[r2SCAN ΔSCF on r2SCAN+rVV10 geometries] amorphous Si3N4 with 4.3 NH2 and 4.3 NH per nm², surface N atom (bonded to 2 H and Si, and to Hf of the adsorbate; 0.1 Å above the adsorbate-free surface's top heavy atom) beside reacted HfI4 (split into HfI3 (on N) and I (on Si)), coverage 0.86 per nm² (remark: its lab check passed, but had no case like this; one small patch, and a learned potential made the glass; the surface is metastable, as it has a lower form; other products may be lower): N 1s core-electron binding energy (CEBE) from the adsorbate-free substrate's vacuum level on a scale anchored to one measured line = 403.12 eV, binding energy offset of the nitrogen 1s photoemission peak from the substrate's own peak = 2.10 eV, N 1s BE shift from the substrate line (initial-state part only) = 1.65 eV, final-state contribution to the N 1s core-level shift relative to the substrate peak = 0.45 eV
[RPBE ΔSCF on r2SCAN+rVV10 geometries] clean TiN(100), surface N atom (bonded to 5 Ti, and to Al of the adsorbate; 0.2 Å above the adsorbate-free surface's top heavy atom) beside intact adsorbed AlCl3, surface coverage 0.86 nm⁻² (remark: its lab check passed, but had no case like this): N 1s XPS peak position on a Fermi-referenced binding-energy scale calibrated with one measured line = 397.31 eV, binding energy offset of the nitrogen 1s photoemission peak from the substrate's own peak = 0.09 eV
[PBEsol ΔSCF on r2SCAN+rVV10 geometries] O(2×2)/Ru(0001) surface with hcp-site O at 1/4 ML coverage, N atom (bonded to 2 C and Si; one of 2 alike) of intact adsorbed SiMe2(NMe2)2, surface coverage 0.99 nm⁻² (remark: its lab check passed, but had no case like this): N 1s XPS peak position on a Fermi-referenced binding-energy scale calibrated with one measured line = 398.52 eV
[PBEsol ΔSCF on r2SCAN+rVV10 geometries] O-covered Mo(110) (0.50 ML, threefold sites, 2×1), N atom (bonded to 2 C and Zr; one of 2 alike) of intact adsorbed Zr(NMe2)4, surface coverage 0.89 nm⁻² (remark: its lab check passed, but had no case like this; partly dissociated, with a bond stretched by over 18%; the hole is probably overscreened in this small cell): N 1s XPS peak position on a Fermi-referenced binding-energy scale calibrated with one measured line = 398.15 eV
[HSE06 ΔSCF on r2SCAN+rVV10 geometries] clean AlN(10-10), surface N atom (bonded to 3 Al, and to Al of the adsorbate; level with the adsorbate-free surface's top heavy atom; one of 2 alike) beside reacted AlMe3 (split into C2H6Al (on Al and N) and CH3 (on Al)), surface coverage 1.08 nm⁻² (remark: its lab check passed, but had no case like this; other products may be lower): N 1s core-electron binding energy (CEBE) from the adsorbate-free substrate's vacuum level on a scale anchored to one measured line = 401.01 eV, binding energy offset of the nitrogen 1s photoemission peak from the substrate's own peak = -0.11 eV
[HSE06 ΔSCF on r2SCAN+rVV10 geometries] clean amorphous InGaZnO₄ surface, N atom (in C6H18N3Si; bonded to 2 C and Si, and to Zn of the surface) of reacted SiH(NMe2)3 (split into C6H18N3Si (on O and Zn) and H (on Ga)), surface coverage 0.86 nm⁻² (remark: its lab check passed, but had no case like this; one small patch, and a learned potential made the glass; other products may be lower): N 1s core-electron binding energy (CEBE) from the adsorbate-free substrate's vacuum level on a scale anchored to one measured line = 405.38 eV
[RPBE ΔSCF on r2SCAN+rVV10 geometries] bare Cu(111), N atom (bonded to 2 C, and to Cu of the surface) of intact adsorbed imidazole, coverage 1.14 per nm² (remark: its lab check passed, but had no case like this; the hole is probably overscreened in this small cell): N 1s XPS peak position on a Fermi-referenced binding-energy scale calibrated with one measured line = 399.65 eV
[PBEsol ΔSCF on r2SCAN+rVV10 geometries] bare Si(100), with buckled dimers (p(2×2)), N atom (in C9H24HfN3; bonded to 2 C and Hf, and to Si of the surface) of the adsorbed product of the step Hf(NEtMe)4 → Hf(NEtMe)3* + NEtMe*, coverage 0.85 per nm² (remark: its lab check passed, but had no case like this; the product may have lower forms): N 1s core-electron binding energy (CEBE) from the adsorbate-free substrate's vacuum level on a scale anchored to one measured line = 404.45 eV
[PBEsol ΔSCF on r2SCAN+rVV10 geometries] hydroxylated α-cristobalite SiO₂(101) (single silanols, 4.9 OH/nm²), N atom (in C12H31MoN4; bonded to C and Mo) of the adsorbed product of the step O-H* + Mo(NtBu)2(NMe2)2 → O-Mo(NtBu)(NHtBu)(NMe2)2*, surface coverage 0.61 nm⁻² (remark: its lab check passed, but had no case like this; the product may have lower forms): N 1s core-electron binding energy (CEBE) from the adsorbate-free substrate's vacuum level on a scale anchored to one measured line = 403.48 eV
[PBEsol ΔSCF on r2SCAN geometries] amorphous Al2O3 between TiN(001) electrodes with 5.2 more O per nm², N atom (bonded to 1 N at 1.35 Å and 3 Ti at 1.94 to 2.20 Å; bonded to the added N; in the electrode's outer plane) at interstitial N (1.0 Å outside the electrode's outer plane) in a stack (remark: atoms' shifts narrowly missed their lab check; one small model of the interface; the stack has a lower, rebuilt form; includes a wider rearrangement of the stack; atoms move off their sites): Fermi-level-referenced N 1s binding energy (calibrated with one measured line) = 398.15 eV, N 1s core-electron binding energy (CEBE) minus its mean inside the electrode without the defect = 0.65 eV, N 1s core-level shift in the initial-state approximation, relative to the average for atoms inside the electrode in the absence of the defect = 0.57 eV, N 1s BE shift due to core-hole screening, relative to the mean line inside the electrode with the defect absent = 0.08 eV
[HSE06 ΔSCF on r2SCAN+rVV10 geometries] clean MgO(100), N atom (bonded to 2 C and Ti) of intact adsorbed Ti(NMe2)4, surface coverage 0.71 nm⁻² (remark: its lab check passed, but had no case like this): N 1s core-electron binding energy (CEBE) from the adsorbate-free substrate's vacuum level on a scale anchored to one measured line = 402.11 eV
[HSE06 ΔSCF on r2SCAN+rVV10 geometries] OH-terminated amorphous HfO₂ (6.7 OH nm⁻²), N atom (bonded to 2 H and N, and to Hf of the surface) of intact adsorbed N2H4, surface coverage 0.84 nm⁻² (remark: its lab check passed, but had no case like this; one small patch, and a learned potential made the glass): N 1s core-electron binding energy (CEBE) from the adsorbate-free substrate's vacuum level on a scale anchored to one measured line = 406.01 eV
[HSE06 ΔSCF on r2SCAN+rVV10 geometries] bare (110)-oriented surface of rutile-structured TiO₂, N atom (in C6H18HfN3; bonded to 2 C and Hf; N-C 1.45 to 1.47 Å, N-Hf 2.07 Å) of the adsorbed product of the step Hf(NMe2)4 → Hf(NMe2)3* + NMe2*, surface coverage 0.87 nm⁻² (remark: its lab check passed, but had no case like this; the product may have lower forms): N 1s core-electron binding energy (CEBE) from the adsorbate-free substrate's vacuum level on a scale anchored to one measured line = 403.62 eV
[HSE06 ΔSCF on r2SCAN+rVV10 geometries] clean InP(110), N atom (in C6H18HfN3; bonded to 2 C and Hf, and to In of the surface) of the adsorbed product of the step Hf(NMe2)4 → Hf(NMe2)3* + NMe2*, surface coverage 0.68 nm⁻² (remark: its lab check passed, but had no case like this; the product may have lower forms): N 1s core-electron binding energy (CEBE) from the adsorbate-free substrate's vacuum level on a scale anchored to one measured line = 403.64 eV
[HSE06 ΔSCF] SiO₂/4H-SiC structure with polar interfaces, added N atom (bonded to 3 Si at 1.71 to 1.76 Å; 4.1 Å into the 4H-SiC from the interface at the Si face (0001) of 4H-SiC) at a C vacancy with 3 N in place of 3 Si beside it (charge -3; 3.8 Å into the 4H-SiC from the interface at the Si face (0001) of 4H-SiC) in a stack (remark: atoms' shifts narrowly missed their lab check; one small model of the interface; includes a wider rearrangement of the stack; atoms move off their sites): N 1s core-level binding energy referenced to the VBM of 4H-SiC and calibrated against one experimental peak = 394.47 eV